DFT results

r2SCAN + transition-state theory with r2SCAN vibrations run on Al₃Lu (Pm3̄m, cubic), stoichiometric compound (remark: this method missed its lab check on diffusion in compounds; a lower path may exist) finished: E_a of the net-transport (non-tracer) diffusivity of Lu at 300 °C = 4.38 eV, log₁₀(D / cm² s⁻¹) for net Lu transport at 100 °C (non-tracer) = -56.3, log₁₀(D / cm² s⁻¹) for net Lu transport at 300 °C (non-tracer) = -35.7, log₁₀(D / cm² s⁻¹) for net Lu transport at 400 °C (non-tracer) = -30.0, pre-exponential term D_0 of Lu diffusion (net transport, not tracer) = 700 cm²/s, diffusion activation volume of Lu, net mass transport rather than tracer = 0.90 atomic volumes